| crystal | symmetry | system | functional | remark | volume [Å³/atom] |
|---|---|---|---|---|---|
| orthorhombic CoCuAg8 | Cmmm, #65 | - | EAM (force field) | not the ground state | 16.1 |
| HfTaNbC3 | P3m1 | +2.4% biaxial strain in the (11-20) plane | r2SCAN | - | 12.0 |
| Ni2Si3 | P63/mmc | - | PET-OMat-S (machine-learned potential) | - | 13.1 |
| ullmannite-type IrBiS | - | - | r2SCAN+D3(BJ) | - | 19.4 |
| orthorhombic PdSi2 | Pnnm, #58 | - | HSE06 | - | 15.6 |
| orthorhombic copper germanium sulfide | Imm2, #44 | - | SOGGA | - | 17.7 |
| cubic Ba2InBiO6 | Fm-3m, #225 | - | MACE-MPA-0+D3(BJ) (machine-learned potential) | - | 15.5 |
| V2Ru3Zn | P4/mmm | - | SG4 | - | 13.2 |